First-principles data

1. alpha-aluminum oxide, Zn-H pair (Zn<sub>Al</sub>–H<sub>i</sub>), net spin 0 μB at charge 0 and 1 μB at charge -1, in a metastable form at charge -1: HISS (remark: one charge is never the lowest (negative U); one vibration describes it poorly; such values missed their lab check) Huang–Rhys factor in charge state 0, starting from the geometry of charge state -1 42, effective phonon energy ħΩ in charge state 0, along the 0/-1 configuration coordinate 121 meV, effective phonon energy ħΩ in charge state -1, along the 0/-1 configuration coordinate 61 meV
2. alpha-tin monoxide (P4/nmm), H-H pair (H<sub>i</sub>–H<sub>i</sub>), charge +2, C1 symmetry, local vibrational mode: the 2nd highest of 6, mainly a stretch of O-H: r2SCAN meta-GGA (remark: the structure may be metastable in r2SCAN) proportion of the vibrational mode's kinetic energy carried by the defect H with the larger separation from its closest O 0.94, modal KE fraction (O neighbour, 0.99 Å from defect H) 0.06, tilt of the mode eigenvector away from the c axis at the defect H lying further from its nearest O neighbour 42 deg
3. H/Ge(100)-(2×1) with H-Ge-Ge-H dimers, etch step (*Ge)2(*GeH)Ge(CH3) + H2O(g) → (*Ge)2Ge(CH3)(OH) + *GeH2 (H2O breaking the Ge-Ge dimer bond), 1.28 nm² cell: r²SCAN+rVV10 zero-point vibrational energy (ZPVE) correction to the barrier height from the adsorbed state -0.01 eV, change in zero-point energy from the separated reactants to the transition state 0.04 eV, zero-point contribution to the adsorption energy of the reactant 0.05 eV, ZPE(product) − ZPE(separated reactants) -0.02 eV
4. antiferroelectric PZO, Mn at an interstitial site, in the growth that favours it most, with chemical potentials relative to the elements of -1.7 eV for Mn: r²SCAN with HSE06 band edges (remark: a lower state may be missing; not checked against measurements) formation energy at the VBM for charge state -2 11.45 eV, formation energy at the VBM for charge state -3 15.32 eV, formation energy at the VBM for charge state -4 18.59 eV, formation energy (E<sub>F</sub> = E<sub>g</sub>/2) 0.90 eV
5. amorphous Ta<sub>2</sub>O<sub>5</sub> with a surface OH density of 4.7 nm⁻², C atom (in C6H16HfN2; bonded to 2 H, N and C; one of 2 alike) of the adsorbed product of the step O-H* + O-Hf(NEtMe)3* → (O)2Hf(NEtMe)2* + HNEtMe (earlier: Hf(NEtMe)4 binds at O-H and loses NEtMe as HNEtMe), coverage 0.79 per nm²: PBEsol ΔSCF on r²SCAN+rVV10 geometries (remark: its lab check passed, but had no case like this; one small patch, and a learned potential made the glass; the surface is metastable, as it has a lower form; the product may have lower forms) C 1s binding energy (referenced to the vacuum level of the adsorbate-free surface, calibrated to one measured line) 290.37 eV
6. monoclinic zirconium dioxide, Au at the Zr position, charge 0, spin 1/2, about C1 symmetry, nucleus: Zr with 7 O at 2.05 to 2.29 Å, 2.12 Å from the atom with the most spin: DD-PBE0 on HSE06 geometries (remark: this charge is never the stable one; the isotropic part is numerically unsure by about 3 MHz; the isotropic part lacks core polarization) ⁹¹Zr isotropic hyperfine coupling constant 11.4 MHz
7. bare Ir(111) surface, O atom (bonded to C and Ti) of intact adsorbed Ti(OiPr)4, coverage 0.63 per nm²: r²SCAN on r²SCAN+rVV10 geometries (remark: a charge-transfer final state, so the main line may lie higher) O Bader charge (core-hole state, incl. hole charge) -0.71 e, screening electrons gained by the adsorbate with the core hole (Bader count, which overstates charge transfer) 0.69
8. zinc-blende InP (F-43m), Cr on In's site, net spin 2 μB at charge +1 and 3 μB at charge 0: HSE06 hybrid DFT (remark: may be a broken-symmetry spin state; from an extrapolated curve; such barriers missed their lab check, and real ones can be far lower) classical electron trapping barrier from configuration-coordinate potential energy curves, defect charge +1 before capture 0.97 eV
9. silicon-rich hydrogenated amorphous silicon nitride (SiN:H) with 13% H (modelled as Si52N56H16), reaction Si-N + HBr → Si-Br + H-N of one molecule with one Si-N bond, at one 1.82 Å bond picked as typical, with the attacked Si bonded to 3 N and 1 Si, and the leaving N to 3 Si at angles of 104° and 113° to the bond: r²SCAN+rVV10 (remark: this method missed its lab check on reaction energies; the glass is a bond-switching model; the molecule falls apart with no barrier; the attacked bond doesn't fully break) ΔE<sub>r</sub> with respect to the isolated gas molecule and the empty glass host (exothermic if < 0) 0.05 eV
10. hydroxylated bixbyite In<sub>2</sub>O<sub>3</sub>(111) with 3.4 bridging OH/nm², reaction O-H* + AlCl3 → O-AlCl2* + HCl (first ligand exchange), 1.78 nm² cell: transition-state theory on r²SCAN+rVV10 (remark: this method missed its lab check on barriers; the products lie above the transition state; the saddle may be that of another motion) log k (base 10, s⁻¹) referenced to the adsorbed state, T = 100 °C -1.9, log k (base 10, s⁻¹) referenced to the adsorbed state, T = 200 °C 1.2, log k (base 10, s⁻¹) referenced to the adsorbed state, T = 300 °C 3.3, log k (base 10, s⁻¹) referenced to the adsorbed state, T = 400 °C 4.8
11. third intermediate of the wet etch of Si₃N₄ by aqueous H<sub>3</sub>PO<sub>4</sub>, for cleavage of the Si-N bond of the cluster Si(NH<sub>2</sub>)(OH)<sub>2</sub>-NH<sub>2</sub>, 3 further explicit waters, etchant at 1 mol/L, associative path; at this point: adduct: ωB97M-V/SMD//B3LYP-D4 Si–N(leaving group) Wiberg bond index 0.47, q<sub>IAO</sub>(central Si) 1.85 e, IAO partial charge of the leaving nitrogen atom -0.77 e
12. the reactant complex of the gas-phase protolysis TaH2F3 + H2 → TaH3F2 + HF, singlet: ωB97X-D3(BJ) entropy difference ΔS vs. free reactants (298 K, 1 bar) -120.1 J/(mol K), length of the additional Ta-H bond between the two reactants 2.10 Å, Ta–H Mayer BO (additional inter-reactant bond) 0.24, Hirshfeld charge of the first reactant fragment -0.11 e
13. cubic BAs (F-43m), K on B's site: r2SCAN meta-GGA unpaired electron count at charge +1 1, unpaired electron count at charge 0 0.0, unpaired electron count at charge -1 1, unpaired electron count at charge -2 0.0, μ_K in the PAW sphere at defect charge state q = -1 0.01 Bohr magnetons
14. Si<sub>3</sub>H<sub>8</sub>* dissociation to SiH<sub>3</sub>SiH<sub>2</sub>SiH<sub>2</sub>* + H* on the Ru/Si termination of CsCl-type RuSi(110), F-precovered at 12.3 nm⁻², 0.97 nm² cell: rev-vdW-DF2 (remark: the layer has a lower arrangement that the search missed; the surface itself rearranges; counts from the reactant's rearranged layer; may include a further rebuilding of the surface) r(Si···H) of the scissile bond in the transition structure 2.85 Å, ν‡ (magnitude of the imaginary frequency, fixed slab) 563 1/cm, total net Bader charge of the adsorbed species in the TS geometry 0.25 e, ZPE(TS) − ZPE(reactant state) -0.04 eV
15. α-cristobalite SiO2(101) with 4.9 single silanols per nm², band of the Hf-O stretch of OH bonded to Hf and In (one mode per cell) at the reacting site after the step Hf-O-H* + InMe3 → Hf-O-InMe2* + CH4 (earlier: HfCl4 binds at O-H and loses Cl as HCl, then H2O replaces the grafted group's Cl with OH, releasing HCl (three times)), 1.6 nm² cell: DFT (PBEsol) (remark: not checked against measurements; noisy force constants; the product may have lower forms) absolute IR intensity A per cell (E-field perpendicular to the surface) 18 km/mol
16. shorted metal-ferroelectric-metal structure of Pca2_1 Hf<sub>0.5</sub>Zr<sub>0.5</sub>O<sub>2</sub>(111) with Ru(0001) as top and bottom electrodes, 6 cation planes thick, ordered alloy, hcp Ru strained to fit the film, abrupt single-domain model, polarization counted from cubic fluorite, with Pt in place of the metal of the electrode's first plane at its top interface, polarized toward the top interface: RPBE on r²SCAN+rVV10 geometries (remark: the same calculation in HSE06 missed its lab check) electron SBH at the interface on the tail side of the polarization vector 1.64 eV, electron Schottky barrier height with polarization pointing toward the interface 1.88 eV, p-type SBH (polarization away from the interface) 2.50 eV, p-type Schottky barrier with polarisation pointing towards the interface 2.25 eV